Simulation summary

According to mTASK, a (100)-oriented film of AlB2P2As (about 9 Å thick (on the ordered crystal's own axes), with N for the outermost As) has a workfunction of 4.36 eV.
According to HSE06, the (001) surface of CaNi4Ge6 (I-42m) (8.7 Å film) has a workfunction of 4.51 eV.
According to BEEF-vdW, a (110)-oriented surface of BiAu2Mg (P4/mmm) (7.3 Å film) has a workfunction of 4.35 eV.
At the r2SCAN+D3(BJ)-ATM level, a (010)-oriented surface of TiRb2F5 (Immm) (15.8 Å film) shows a workfunction of 2.47 eV.
At the LDA level, a (10-10)-oriented surface of Ag2Au7 (P-31m) (8.6 Å film) shows a workfunction of 5.02 eV.
According to r2SCAN+SOC, a (100)-oriented surface of CuIrBa (C2/m) (5.3 Å film) has a workfunction of 2.32 eV.
According to r2SCAN, a (100)-oriented surface of RhLaAsF (P4/nmm) (12.0 Å film) has a workfunction of 3.53 eV.
According to r2SCAN, a (100)-oriented surface of Sn2IrRhBa (I-4m2) (8.9 Å film) has a workfunction of 3.80 eV.
According to r2SCAN+SOC, a (100)-oriented surface of Bi2Ag2Ba (P4/nmm) (7.4 Å film) has a workfunction of 3.77 eV.
At the HSE06 level, a (110)-oriented surface of MoLuRa2O6 (Fm-3m) (5.9 Å film) shows a workfunction of 3.15 eV.
According to rVV10, a two-dimensional crystal of SnGeTe3 (P-31m) (2 layers) has a workfunction of 5.06 eV.
According to r2SCAN, a (11-20)-oriented surface of Zr2HfN (R-3m) (8.0 Å film) has a workfunction of 3.08 eV.
At the r2SCAN level, a (10-10)-oriented surface of BiMg5 (P-62m) (9.6 Å film) shows a workfunction of 3.51 eV.
According to WC, a (11-20)-oriented surface of Ga6PdPtBa2 (R-3m) (9.8 Å film) (remark: doubtful: the cells may differ in a second way, such as a distortion that only some of them made, so their differences needn't come from the stated change) has a workfunction of 3.56 eV.
According to vdW-DF-cx, the (110) surface of MoRh2Al (P4/mmm) (6.0 Å film) has a workfunction of 4.79 eV.
According to BEEF-vdW, a (100)-oriented surface of NiZnYGe2 (I-4m2) (8.0 Å film) has a workfunction of 4.20 eV.
According to PBEsol+D3(BJ), a (101)-oriented surface of Ag4Au5Ge (P4/mmm) (5.7 Å film) has a workfunction of 4.82 eV.
At the HSE03+SOC level, a (001)-oriented surface of SnCa2Ba (Cmcm) (18.0 Å film) shows a workfunction of 2.42 eV.
At the LDA level, a (110)-oriented surface of Ag2Au3 (P4/m) (4.5 Å film) shows a workfunction of 4.83 eV.
At the HSE06 level, a (10-10)-oriented surface of SnZn3Ca4 (R-3m) (6.0 Å film) shows a workfunction of 2.93 eV.
According to r2SCAN, a (010)-oriented surface of InNiMg (Pnma) (8.6 Å film) has a workfunction of 4.06 eV.
According to HSE06, a (100)-oriented surface of Mo4W2Ta2Ti (C2/m) (6.4 Å film) has a workfunction of 4.32 eV.
At the vdW-DF-cx level, a (100)-oriented surface of NiHf2Si2 (P4/mbm) (12.3 Å film) shows a workfunction of 3.84 eV.
At the r2SCAN level, a (110)-oriented surface of CrV (Imma) (7.0 Å film) shows a workfunction of 4.06 eV.
At the r2SCAN+rVV10 level, a (101)-oriented surface of ZnAg4Ca5 (P4/mmm) (3.6 Å film) shows a workfunction of 3.14 eV.
According to r2SCAN, a (111)-oriented surface of Ag3Te (Pm-3m) (9.8 Å film) has a workfunction of 4.51 eV.
According to MS-PBEl, the (110) surface of BaPtZn3 (Cmc21) (8.1 Å film) has a workfunction of 2.27 eV.
At the r2SCAN level, a (11-20)-oriented surface of Bi2ZrHf3As2 (P3m1) (5.9 Å film) shows a workfunction of 4.07 eV.
According to r2SCAN+rVV10, a (10-10)-oriented surface of PbZnYb (P6_3mc) (16.3 Å film) has a workfunction of 4.40 eV.
According to r2SCAN, a (001)-oriented film of Rh5Cr2 (about 10 Å thick ({11-23} on the underlying hexagonal axes), with Ir for the outermost Rh) (remark: doubtful) has a workfunction of 4.60 eV.
According to rev-vdW-DF2, the (010) surface of RuSb (Pnma) (9.5 Å film) has a workfunction of 4.74 eV.
At the PBEsol level, a (100)-oriented surface of TaSr2O4 (I4/mmm) (8.0 Å film) shows a workfunction of 2.56 eV.